Simulation summary

## AlCl3 adsorbed on fluorinated bixbyite Y2O3(111), with 3.1 bridging F per nm², coverage 0.52 per nm², intact
r2SCAN+rVV10 results
shortest Cl-Y bond length between adsorbate and surface: 2.87 Å
shortest Al-O bond length between adsorbate and surface: 1.74 Å
largest Al-Cl bond length change, adsorbed minus free molecule: 0.145 Å